First-principles data

Within MACE-MPA-0 (machine-learned potential), the (110) facet of GeMoSi [I4mm] (4.6 Å thick) is found to have a surface energy of 1.55 J/m². The (100) surface of HfTiN [Pmn21] (6.2 Å film) was studied in DFT-PBEsol, where its mean distance to the nearest neighbour equals 2.023 Å, its distance between the film's outermost nuclei equals 4.578 Å and its shortest distance between two atoms equals 1.898 Å. Within DFT-PBEsol, CdIn [P4/nmm] is found to have a volume of 23.1 Å³ per atom. The (001) surface of MnTe2 [Pa-3] (6.3 Å film) was studied in DFT-PBEsol, where its largest spin moment on one atom equals 3.083 μB. Within DFT-PBEsol, the (10-10) facet of hcp Pd (14.1 Å thick) is found to have a surface energy of 1.75 J/m². As measured, Pd (fcc, Fm-3m) has a mean surface energy of 2.1 J/m². A neutral zinc antisite on the titanium site in tetragonal O4TiZn2 (supercell size: 28 atoms, reference: pure elements) was studied in PET-OMat-S (machine-learned potential), where its defect formation energy equals 7.91 eV. Within MACE-MPA-0 (machine-learned potential), Si2GeN4 [P21/m] is found to have a volume of 11.2 Å³ per atom. TaWSi4 [C2/m] was studied in SCAN, where its density of states within about 0.4 eV of the Fermi level equals 0.232 states/eV per atom. Lu3O6Y [Cm] was studied in DFT-r2SCAN, where its calculated band gap equals 4.68 eV. A freestanding sheet of Sb2Se2Te [R3m] (2L) was studied in r²SCAN+D3(BJ), where its mean distance to the nearest neighbour equals 2.904 Å, its height between the outermost atoms equals 16.84 Å and its mean spacing of the layers equals 9.899 Å. Within HSEsol, a neutral Mg vacancy in MgZnO2 [R3m] (28-atom cell) is found to have a calculated widest gap near the Fermi level of 2.552 eV, a calculated gap between filled and empty levels of 0.000 eV, a net spin moment of the cell of 2 μB and a largest spin moment on one atom of 0.578 μB. Experimentally, Mg0.5Zn0.5O (alloy) has a band gap of 4.5 eV (film, metastable solid solution). Within DFT-PBEsol, the (010) facet of CaHfRb2Se4 [C2/m] (8.1 Å thick) is found to have a surface energy of 0.34 J/m².